## Y2CaSe4 [Fd-3m, #227]
PET-OMAD-S (machine-learned potential) results
bulk modulus: 49 GPa

## Ba2ZrRuO6 [P4/mmm]
PBE results
ρ_calc: 6.550 g cm⁻³
average nearest-neighbor distance: 2.217 angstrom
unit cell dimension a: 4.153 angstrom
lattice parameter c: 8.275 angstrom
avg. NN distance at the Ru site (6 neighbors): 2.055 angstrom

## SnPbSSe [R3m, #160]
PBEsol results
remark: without LO-TO splitting
top zone-centre optical mode: 185 1/cm

## ScAlO3 [R3]
SevenNet-0 (machine-learned potential) results
formation enthalpy: -3.2 eV per atom